DFT results

Task: estimate the rev-vdW-DF2 result for Ta(NtBu)(NEt2)3 adsorbed on bare Pt(111) (0.60 intact molecules per nm²).
Answer: length of the shortest adsorbate-to-surface Ta-Pt bond 2.79 Å